Computed values

Q: What does r2SCAN with HSE06's shift give for 63.6HfO<sub>2</sub>–13.6La<sub>2</sub>O<sub>3</sub>–22.7SrO glass (mol%) (remark: a learned potential made the glass)?
A: The calculated band gap energy by the Tauc method is 5.38 eV and the refractive index at 633 nm is 1.993.

Task: estimate the r2SCAN with HSE06's shift result for Si<sub>0.74</sub>Sr<sub>0.26</sub>O<sub>0.344</sub>N<sub>0.931</sub> glass (remark: a learned potential made the glass).
Answer: calculated band gap energy by the Tauc method 4.47 eV and refractive index at 633 nm 1.907

Q: What does r2SCAN with HSE06's shift give for Si<sub>0.65</sub>Ca<sub>0.26</sub>Al<sub>0.09</sub>O<sub>0.778</sub>N<sub>0.611</sub> glass (remark: a learned potential made the glass)?
A: The calculated band gap energy by the Tauc method is 4.86 eV and the refractive index at 633 nm is 1.800.

Q: What does r2SCAN with HSE06's shift give for amorphous La59Hf41 oxide (remark: a learned potential made the glass)?
A: The calculated band gap energy by the Tauc method is 5.25 eV and the refractive index at 633 nm is 2.066.

Task: estimate the r2SCAN with HSE06's shift result for 85.7HfO<sub>2</sub>–14.3Sc<sub>2</sub>O<sub>3</sub> glass (mol%) (remark: a learned potential made the glass).
Answer: calculated band gap energy by the Tauc method 5.42 eV and refractive index at 633 nm 2.086

Q: What does r2SCAN with HSE06's shift give for 74.2GeO<sub>2</sub>–22.7TiO<sub>2</sub>–3.1Nb<sub>2</sub>O<sub>5</sub> glass (mol%) (remark: a learned potential made the glass)?
A: The calculated band gap energy by the Tauc method is 4.55 eV and the refractive index at 633 nm is 1.802.

Q: What does r2SCAN with HSE06's shift give for SiO<sub>1.797</sub>N<sub>0.135</sub> glass (remark: a learned potential made the glass)?
A: The calculated band gap energy by the Tauc method is 6.98 eV and the refractive index at 633 nm is 1.504.

Task: estimate the r2SCAN with HSE06's shift result for Hf<sub>0.86</sub>Al<sub>0.14</sub>O<sub>1.526</sub>N<sub>0.269</sub> glass (remark: a learned potential made the glass).
Answer: calculated band gap energy by the Tauc method 4.36 eV and refractive index at 633 nm 2.177

Task: estimate the r2SCAN with HSE06's shift result for 63.3SiO<sub>2</sub>–13Al<sub>2</sub>O<sub>3</sub>–23.7MgO glass (mol%) (remark: a learned potential made the glass).
Answer: calculated band gap energy by the Tauc method 6.29 eV and refractive index at 633 nm 1.550

Task: estimate the r2SCAN with HSE06's shift result for Ge<sub>40</sub>As<sub>29</sub>Se<sub>31</sub> glass (remark: a learned potential made the glass; this method failed a lab check: Tauc gap, between like materials).
Answer: calculated band gap energy by the Tauc method 0.568 eV

Q: What does r2SCAN with HSE06's shift give for amorphous Zr80Sr10Ta10 oxide (remark: a learned potential made the glass)?
A: The calculated band gap energy by the Tauc method is 5.01 eV and the refractive index at 633 nm is 2.143.

Task: estimate the r2SCAN with HSE06's shift result for 50.4B<sub>2</sub>O<sub>3</sub>–49.6ZnO glass (mol%) (remark: a learned potential made the glass).
Answer: calculated band gap energy by the Tauc method 5.28 eV and refractive index at 633 nm 1.628

Q: What does r2SCAN with HSE06's shift give for amorphous Hf60Si21Ti10Ba9 oxide (remark: a learned potential made the glass)?
A: The calculated band gap energy by the Tauc method is 4.35 eV and the refractive index at 633 nm is 1.935.

Task: estimate the r2SCAN with HSE06's shift result for 67.1HfO<sub>2</sub>–15.6Al<sub>2</sub>O<sub>3</sub>–17.3TiO<sub>2</sub> glass (mol%) (remark: a learned potential made the glass).
Answer: calculated band gap energy by the Tauc method 4.39 eV and refractive index at 633 nm 2.068

Q: What does r2SCAN with HSE06's shift give for 36.1Al<sub>2</sub>O<sub>3</sub>–63.9HfO<sub>2</sub> glass (mol%) (remark: a learned potential made the glass)?
A: The calculated band gap energy by the Tauc method is 5.83 eV and the refractive index at 633 nm is 1.900.

Q: What does r2SCAN with HSE06's shift give for amorphous Si–B–O–N (24.4 at.% Si, 16.2 at.% B, 32.1 at.% O and 27.3 at.% N) (remark: a learned potential made the glass)?
A: The calculated band gap energy by the Tauc method is 5.02 eV and the refractive index at 633 nm is 1.676.